First-principles data

## GeO8Si2Sn in Cmmm, No. 65
HSEsol results
calculated E_gap: 4.0 eV